Computed values

formula  space group  system  method  surface energy [J/m2]  observed
Sc2RuAu (100)  P4/mmm  top layer half a plane of RuAu, then 2 Sc  DFT-r2SCAN  1.81  -
CH3CoNa3O7P2 (001)  P2_1/m  top layer 2 Na, then O  r2SCAN+rVV10  0.69  -
TbGa (001)  Cmcm  top layer TbGa, then TbGa  DFT-r2SCAN  1.34  -
calcium peroxide (CaO2)  Pna2_1  (210)-oriented surface, top layer O, then Ca  DFT-r2SCAN  0.78  -
LiBa3Ru2O9 (001)  Cmcm  top layer half a plane of Li, then BaO3  DFT-r2SCAN  0.59  -
Sn2IF3  Cmcm  (100) surface, ending in half a plane of Sn2IF3 over Sn2IF3  DFT-r2SCAN  0.20  -
LaPdIn4 (100)  Cmcm  top layer LaPdIn4, then LaPdIn4  DFT-r2SCAN  0.85  -
C6H12Ga4O18P6 (010)  P-1  top layer Ga, then O  r2SCAN+rVV10  0.81  -
Ba4ZrO6  R-3c  (01-12) surface, ending in half a plane of Ba over O  DFT-r2SCAN  0.84  -
LaCrO4  P21/c  (011) surface, ending in O over O and LaCr  r2SCAN+U  0.52  -
sodium chloride (NaCl)  -  (210)-oriented surface, top layer NaCl, then NaCl  DFT-r2SCAN  0.32  NaCl (Fm-3m): surface energy = 0.3 J/m² (single crystal)
fergusonite lutetium niobate (010)  C2/c  top layer 2 O, then Lu  DFT-r2SCAN  0.82  -
LaMo6Se8 (01-12)  R-3  top layer half a plane of Se, then Mo  DFT-r2SCAN  0.56  -
BaPr2NiO5  Immm  (011) surface, ending in half a plane of Ba over O  r2SCAN+U  1.01  -
ScMgNi (001)  Cmcm  top layer ScMgNi, then ScMgNi  DFT-r2SCAN  1.39  -
YIrSi2 (001)  Immm  top layer YSi2, then 2 Ir  DFT-r2SCAN  1.59  -